Simulation summary

compound  symmetry  case  functional  result
MgO  Fm-3m  S on O's site, charge +1, spin 1/2, about D2h symmetry, nucleus: Mg with 5 O at 1.94 to 2.14 Å and 1 S at 2.32 Å, 2.32 Å from the atom with the most spin, mean of 4 alike  hybrid DFT (HSE06)  e²qQ/h for ²⁵Mg -5.33 MHz; EFG asymmetry (V_xx − V_yy)/V_zz 0.16; integrated spin magnetization in the atom's Voronoi volume 0.011 electrons; s-projected spin magnetization within the atom's PAW sphere -0.001 electrons; p-orbital spin population in the atom's PAW sphere 0.001 electrons; d-projected spin magnetization within the atom's PAW sphere 0.002 electrons
c-BN  -  Mg-C pair (Mg(B)–C(B)), charge +1, spin 1/2, about Cs symmetry, nucleus: Mg with 4 N at 1.83 to 1.85 Å, part of the defect, 1.85 Å from the atom with the most spin  r2SCAN on HSE06 geometries  e²qQ/h for ²⁵Mg 8.74 MHz; integrated spin magnetization in the atom's Voronoi volume 0.022 electrons